Q: What does SCAN give for Al2MgCGe (space group P3m1) (+2.4% [0001] uniaxial strain)?
A: The calculated band gap is 0.00 eV.